[r2SCAN] Sr4Al6O12S in I-43m: phonon frequency ω of the mode with the highest Raman intensity = 109 cm^-1, area percentage of the strongest Raman peak = 22, Raman efficiency of the strongest peak = 17 ×10⁻⁹ per cm per sr, differential Raman cross section per unit volume summed over all lines = 77 ×10⁻⁹ per cm per sr, average electronic contribution to the dielectric constant = 2.68
[r2SCAN] Al2SiO4F2 in Pnma: phonon frequency ω of the mode with the highest Raman intensity = 925 cm^-1, area percentage of the strongest Raman peak = 20, Raman efficiency of the strongest peak = 6.3 ×10⁻⁹ per cm per sr, differential Raman cross section per unit volume summed over all lines = 31 ×10⁻⁹ per cm per sr, average electronic contribution to the dielectric constant = 2.58
[r2SCAN] Y6Al2SiS14 in P3: phonon frequency ω of the mode with the highest Raman intensity = 401 cm^-1, area percentage of the strongest Raman peak = 14, Raman efficiency of the strongest peak = 210 ×10⁻⁹ per cm per sr, differential Raman cross section per unit volume summed over all lines = 1500 ×10⁻⁹ per cm per sr, average electronic contribution to the dielectric constant = 6.34
[r2SCAN] Cs2MgFe(CN)6 in Fm-3m: phonon frequency ω of the mode with the highest Raman intensity = 234 cm^-1, area percentage of the strongest Raman peak = 38, Raman efficiency of the strongest peak = 260 ×10⁻⁹ per cm per sr, differential Raman cross section per unit volume summed over all lines = 690 ×10⁻⁹ per cm per sr, average electronic contribution to the dielectric constant = 2.85
[r2SCAN] La2Pd2O5 in P42/m: phonon frequency ω of the mode with the highest Raman intensity = 491 cm^-1, area percentage of the strongest Raman peak = 27, Raman efficiency of the strongest peak = 510 ×10⁻⁹ per cm per sr, differential Raman cross section per unit volume summed over all lines = 1800 ×10⁻⁹ per cm per sr, average electronic contribution to the dielectric constant = 6.57
[r2SCAN] Heusler Ni2TaAl: phonon frequency ω of the mode with the highest Raman intensity = 130 cm^-1
[r2SCAN] PtSiS in Pca21: phonon frequency ω of the mode with the highest Raman intensity = 378 cm^-1, area percentage of the strongest Raman peak = 22, Raman efficiency of the strongest peak = 1400 ×10⁻⁹ per cm per sr, differential Raman cross section per unit volume summed over all lines = 6000 ×10⁻⁹ per cm per sr, average electronic contribution to the dielectric constant = 13.57
[r2SCAN] CaLaGaO4 in Pnma: phonon frequency ω of the mode with the highest Raman intensity = 660 cm^-1, area percentage of the strongest Raman peak = 12, Raman efficiency of the strongest peak = 34 ×10⁻⁹ per cm per sr, differential Raman cross section per unit volume summed over all lines = 280 ×10⁻⁹ per cm per sr, average electronic contribution to the dielectric constant = 3.49
[r2SCAN] ScWN3 in R3c: phonon frequency ω of the mode with the highest Raman intensity = 339 cm^-1, area percentage of the strongest Raman peak = 23, Raman efficiency of the strongest peak = 8400 ×10⁻⁹ per cm per sr, differential Raman cross section per unit volume summed over all lines = 36000 ×10⁻⁹ per cm per sr, average electronic contribution to the dielectric constant = 11.28
[r2SCAN] full-Heusler Co2FeAl: phonon frequency ω of the mode with the highest Raman intensity = 260 cm^-1
[r²SCAN+rVV10 and r²SCAN] In3PS3 in Pmn21: phonon frequency ω of the mode with the highest Raman intensity = 195 cm^-1, area percentage of the strongest Raman peak = 22, Raman efficiency of the strongest peak = 1100 ×10⁻⁹ per cm per sr, differential Raman cross section per unit volume summed over all lines = 5200 ×10⁻⁹ per cm per sr, average electronic contribution to the dielectric constant = 6.32
[r²SCAN+rVV10 and r²SCAN] BaSrMgAs2 in Cmc21: phonon frequency ω of the mode with the highest Raman intensity = 91 cm^-1, area percentage of the strongest Raman peak = 24, Raman efficiency of the strongest peak = 680 ×10⁻⁹ per cm per sr, differential Raman cross section per unit volume summed over all lines = 2800 ×10⁻⁹ per cm per sr, average electronic contribution to the dielectric constant = 7.85